Calculated properties

an O vacancy holding one H in amorphous InGaZnO4 of low density (5.53 g/cm³) (mean over 3 sites with 2 In + 1 Ga around the site) was studied in hybrid DFT (HSE06) (remark: a learned potential made the glass; not checked against measurements), where its lowest E_b, metal-bound H → OH, single hop, charge +1 equals 1.15 eV.